DFT results

r2SCAN+SOC run on AsSi2Sr5 (I4/mcm, no. 140), neutral Si-site vacancy, supercell size: 32 atoms finished: density of states within about 0.4 eV of the Fermi level = 0.387 states/eV per atom
r2SCAN+SOC run on InTa3 (Pm-3n, no. 223), Ag-on-In substitution, 1 in every 8 substituted finished: density of states within about 0.4 eV of the Fermi level = 1.147 states/eV per atom
hybrid DFT (HSE06) run on IrMnSn (F-43m, no. 216) finished: density of states within about 0.4 eV of the Fermi level = 0.499 states/eV per atom, spin polarisation near the Fermi level = -19.21 %, shear modulus (Hill average) = 35.00 GPa, Young's modulus (Hill average) = 96.15 GPa, elastic constant C11 = 171.6 GPa, elastic constant C12 = 104.1 GPa
SOGGA11 run on Pd2Pt4SiY2 (C2/m, no. 12) finished: density of states within about 0.4 eV of the Fermi level = 0.313 states/eV per atom
DFT (PBEsol) run on TiMo2TaSi4 (Pmm2), W substituting for Mo (next to 2 Mo, 6 Si and 4 Ta), 1 in 8 finished: density of states within about 0.4 eV of the Fermi level = 0.484 states/eV per atom
DFT (PBEsol) run on Nb2NiPt (C2/m, no. 12) finished: density of states within about 0.4 eV of the Fermi level = 0.922 states/eV per atom
DFT (LDA) run on L12 NbRu3, Si-on-Nb substitution, doped with 25% silicon finished: density of states within about 0.4 eV of the Fermi level = 1.044 states/eV per atom
r2SCAN+rVV10 run on Ag4Al5Ni (Pm, no. 6), In-on-Al substitution (site 1 of 5), 1 in every 20 substituted finished: density of states within about 0.4 eV of the Fermi level = 0.263 states/eV per atom
hybrid DFT (HSE06) run on AlCr8Zr3 (P3m1, no. 156), neutral Cr-site vacancy (site 2 of 4), supercell size: 36 atoms finished: density of states within about 0.4 eV of the Fermi level = 0.685 states/eV per atom
DFT (PBEsol) run on A15 V3Ge (Pm-3n), Si substituting for V, 1 in 24 finished: density of states within about 0.4 eV of the Fermi level = 1.055 states/eV per atom
DFT (r2SCAN) run on LaMgSn (P6_3/mmc, no. 194) finished: density of states within about 0.4 eV of the Fermi level = 0.512 states/eV per atom
DFT (r2SCAN) run on PtTa (Pmma, no. 51), Fe-on-Pt substitution, 1 in every 16 substituted finished: density of states within about 0.4 eV of the Fermi level = 0.725 states/eV per atom